Simulation summary

compound	theory	remark	bond dissociation energy D_0 [eV]
reaction PdO(OH)(g) → PdO(g) + OH(g)	CCSD(T)//ωB97X-D3(BJ)	not checked against measurements	2.86